Calculated properties

gaseous BrF⁺, doublet, cation of: bromine monofluoride; ωB97X-D3(BJ); charge on the Br atom from Hirshfeld population analysis (HPA) 0.91 e; charge on the F atom from Hirshfeld population analysis (HPA) 0.09 e; Hirshfeld atomic spin population of bromine 0.83; Hirshfeld atomic spin population of fluorine 0.17
gaseous BrF3⁺, doublet, cation of: bromine trifluoride; ωB97X-D3(BJ); charge on the Br atom from Hirshfeld population analysis (HPA) 1.00 e; lowest Hirshfeld partial charge on any F atom -0.02 e; maximum Hirshfeld partial charge among the F atoms 0.04 e; Hirshfeld atomic spin population of bromine 0.53; minimum F atomic spin population (Hirshfeld) 0.06; most positive spin population of an individual fluorine atom from Hirshfeld analysis 0.21
gaseous tBuBr⁻, doublet, in loosely held pieces, anion of: tert-butyl bromide; ωB97X-D3(BJ); charge on the Br atom from Hirshfeld population analysis (HPA) -0.82 e; Hirshfeld atomic spin population of bromine 0.01